Computed values

With r2SCAN meta-GGA, we obtain for the Ag_{i}^0 defect in triclinic Ag3CsBr6 [P1] (30-atom supercell, elemental reference states) an E_form of -0.80 eV.
Calculations on the V_{Pt}^0 defect in cubic PtCo4Ti [F-43m] (24-atom supercell, elemental reference states) with DFT-LDA (remark: doubtful: it includes the strain energy of another functional's geometry) yield an E_form of 3.50 eV.
Calculations on the V_{S}^0 defect (next to 4 Cd) in monoclinic Cd4MgS2Se3 [Cm] (30-atom supercell, elemental reference states) with DFT-LDA (remark: doubtful: it includes the strain energy of another functional's geometry) yield an E_form of 3.27 eV.
With DFT (PBEsol), we obtain for the V_{Ca}^0 defect in tetragonal AgNiCa2C [P4/mmm] (30-atom supercell, elemental reference states) an E_form of 2.81 eV.
With r2SCAN meta-GGA, we obtain for the V_{O}^0 defect (site 1 of 4) in monoclinic CuPdP2O7 [C2] (33-atom supercell, elemental reference states) (remark: not the ground state; doubtful: it includes the strain energy of another functional's geometry) an E_form of 3.99 eV.
With HSE06 hybrid DFT, we obtain for a neutral B interstitial in V15Ru [Pm-3m] (32-atom cell, Ru-rich) (remark: doubtful: it includes the strain energy of another functional's geometry) an E_form of -0.22 eV.
Calculations on the V_{P}^0 defect (site 1 of 3) in monoclinic Al2Ga4P3Sb3 [Pm] (24-atom supercell, elemental reference states) with r2SCAN meta-GGA yield an E_form of 3.38 eV.
With BEEF-vdW, we obtain for a neutral Si interstitial in Ca2TiPt3Si4 [P-4m2] (30-atom cell, from the pure elements) (remark: doubtful: it includes the strain energy of another functional's geometry) an E_form of 2.05 eV.
With DFT (PBEsol), we obtain for the V_{O}^0 defect (site 1 of 3) in orthorhombic Ta2SrNaO6 [Cmmm] (30-atom supercell, elemental reference states) an E_form of 6.60 eV.
Calculations on the Sb_{Ga}^0 defect (site 2 of 6) in triclinic Ga6InAs4Sb3 [P1] (28-atom supercell, elemental reference states) with optB88-vdW (remark: doubtful: it includes the strain energy of another functional's geometry) yield an E_form of 2.11 eV.
With r2SCAN meta-GGA, we obtain for the S_{i}^0 defect in orthorhombic CuPS [Pnma] (24-atom supercell, elemental reference states) an E_form of 1.74 eV.
Calculations on a neutral Cu vacancy in KCuS [P63/mmc] (24-atom cell, from the pure elements) with PET-OMat-S (machine-learned potential) yield an E_form of -0.02 eV.
Calculations on the V_{Pt}^0 defect (12-fold site) in tetragonal GaPt5Mg [P4/mmm] (28-atom supercell, elemental reference states) with SevenNet-0 (machine-learned potential) yield an E_form of 1.26 eV.
Calculations on the V_{As}^0 defect (site 2 of 4) in monoclinic Ga2In5P3As4 [Cm] (42-atom supercell, elemental reference states) with r2SCAN meta-GGA (remark: doubtful) yield an E_form of 2.56 eV.
With DFT-LDA, we obtain for the V_{Te}^0 defect in trigonal Hf3S4Te2 [P-3m1] (36-atom supercell, elemental reference states) (remark: doubtful: it includes the strain energy of another functional's geometry) an E_form of 3.00 eV.
With r2SCAN meta-GGA, we obtain for the V_{La}^0 defect in tetragonal AgRh4La2Sb3 [P-4m2] (30-atom supercell, elemental reference states) an E_form of 4.53 eV.
Calculations on the Ni_{Al}^0 defect (4-fold site) in trigonal Al6Zn2Ni [P31m] (27-atom supercell, elemental reference states) with r2SCAN meta-GGA yield an E_form of -0.24 eV.
With DFT-LDA, we obtain for the Zr_{Zn}^0 defect in cubic Zn4MoZr [F-43m] (24-atom supercell, elemental reference states) (remark: doubtful: it includes the strain energy of another functional's geometry) an E_form of 0.91 eV.
Calculations on the V_{Pd}^0 defect (next to 2 Ca and 10 Pd) in cubic Pd7Ca [Fm-3m] (Pd-rich environment, 32 atoms per supercell) with PET-MAD-S 1.6 (machine-learned potential) yield an E_form of 1.16 eV.
Calculations on the B_{i}^0 defect in tetragonal SnNiRhLaAs [P4/nmm] (30-atom supercell, elemental reference states) with r2SCAN meta-GGA yield an E_form of 1.41 eV.
Calculations on a neutral N vacancy (site 1 of 7) in Ga3Al5N7As [Cm] (32-atom cell, from the pure elements) with r2SCAN meta-GGA yield an E_form of 5.53 eV.
Calculations on the V_{Se}^0 defect (site 2 of 4) in triclinic Mo3TaSe4Te4 [P1] (24-atom supercell, elemental reference states) with PET-OMat-S (machine-learned potential) (remark: doubtful: it includes the strain energy of another functional's geometry) yield an E_form of 2.85 eV.
Calculations on a neutral Au vacancy (next to 6 Ag, 3 Au and 3 Sn) in Au3Ag4Sn2 [C2/m] (36-atom cell, from the pure elements) with vdW-DF-C09 (remark: doubtful: it includes the strain energy of another functional's geometry) yield an E_form of 0.91 eV.
With HSE06+D3(BJ), we obtain for the S_{i}^0 defect in orthorhombic Mo2NbTaS8 [Pmm2] (24-atom supercell, elemental reference states) (remark: doubtful: it includes the strain energy of another functional's geometry) an E_form of 1.22 eV.
Calculations on a neutral Pd vacancy (12-fold site) in HfPd5Zn [P4/mmm] (28-atom cell, from the pure elements) with BEEF-vdW (remark: doubtful: it includes the strain energy of another functional's geometry) yield an E_form of 1.49 eV.
Calculations on the V_{Al}^0 defect in tetragonal Al2Co [P4/mmm] (Al-rich environment, 24 atoms per supercell) with r2SCAN meta-GGA yield an E_form of 2.28 eV.
With r2SCAN-L, we obtain for the V_{Ga}^0 defect (site 5 of 5) in monoclinic Ga5N2P3 [Cm] (30-atom supercell, elemental reference states) (remark: doubtful: it includes the strain energy of another functional's geometry) an E_form of 3.06 eV.
With r2SCAN meta-GGA, we obtain for the S_{Ni}^0 defect (site 2 of 2) in orthorhombic Ni3Cs2S4 [Fmmm] (36-atom supercell, elemental reference states) an E_form of 2.32 eV.
Calculations on the Ga_{Zn}^0 defect (site 2 of 2) in tetragonal GaZn3O4 [I-42m] (32-atom supercell, elemental reference states) with r2SCAN meta-GGA yield an E_form of 1.39 eV.
Calculations on the V_{N}^0 defect (site 6 of 7) in trigonal Al6Ga2N7P [P3m1] (48-atom supercell, elemental reference states) with r2SCAN meta-GGA yield an E_form of 5.72 eV.
Calculations on the H_{i}^0 defect in orthorhombic Ni12FeMn3 [Cmmm] (32-atom supercell, elemental reference states) with PET-OMat-S (machine-learned potential) yield an E_form of 0.08 eV.
Calculations on the V_{H}^0 defect (6-fold site) in rhombohedral La2PoH4 [R-3m] (49-atom supercell, elemental reference states) with HSE06 hybrid DFT (remark: doubtful: it includes the strain energy of another functional's geometry) yield an E_form of 1.04 eV.